Calculated properties

Formula	Space group	Case	Method	Hole mass (harmonic mean over directions) [m_e]
MoSeTe	P-6m2	ordered P-6m2 structure with 7% unlike-atom pairs	GLLB-SC	1.014